* LuAcS3 (Pnma): r²SCAN volume 25.5 Å³ per atom